r²SCAN run on Sc4CoPd2Ag (R-3m) finished: bulk modulus = 105 GPa
r²SCAN run on Gd3BiO7 (Cmcm) finished: bulk modulus = 153 GPa
r²SCAN run on Pd2ZnAl2 (P-3m1) finished: bulk modulus = 135 GPa
r²SCAN run on Hf6Pd7Al16 (Fm-3m) finished: bulk modulus = 143 GPa
r2SCAN+U run on NaVO(PO4) (Pnma) finished: bulk modulus = 99 GPa
r²SCAN run on Ti2AlC MAX phase (P63/mmc) finished: bulk modulus = 147 GPa; vs experiment: bulk modulus = 144 GPa (MAX phase)
r²SCAN run on SrZrSiO5 (C2/c) finished: bulk modulus = 119 GPa
r2SCAN+rVV10 run on C16H12CdN6S4 (P21/c) finished: bulk modulus = 15 GPa
r2SCAN+rVV10 run on C22H32S4 (P-1) finished: bulk modulus = 13 GPa
r2SCAN+rVV10 run on Ba3SbBO3 (P63/mmc) finished: bulk modulus = 50 GPa
r²SCAN run on CaYSe2 (P4/mmm) finished: bulk modulus = 68 GPa
r²SCAN run on CaCdGe (P-62m) finished: bulk modulus = 56 GPa